DFT (LDA) gives the (0 0 1) surface plane of Be₃Cu [C2/m] (12.8 Å film) a calculated VBM–CBM gap of 0.00 eV.